First-principles data

Within HSE06@PBE, the PbMgSSe(11-20) surface (P-6m2, hexagonal) (thickness t = 7.9 Å) is found to have a calculated VBM–CBM gap of 2.29 eV.

The point defect Br$_{O}$ (5-fold site) in SnCd$_2$O$_4$ (Pbam, orthorhombic) (6.25% Br-doped) was studied in GGA-PBEsol, where its calculated E$_{gap}$ (HOMO-LUMO) equals 0.000 eV.

GaAl$_3$Hf$_8$N$_4$ (R-3m, rhombohedral) was studied in PET-OMat-S (machine-learned potential), where its Hill shear modulus equals 76.52 GPa, its isotropic Young's modulus in the Voigt–Reuss–Hill (VRH) scheme equals 195.1 GPa, its C$_{11}$ equals 270.4 GPa, its C$_{12}$ equals 76.22 GPa, its C$_{13}$ equals 92.26 GPa and its C$_{33}$ equals 239.5 GPa.

Within HSE06 hybrid DFT, Hf2Zr2CoRuSi4 (Cm) is found to have a calculated VBM–CBM gap of 0.00 eV.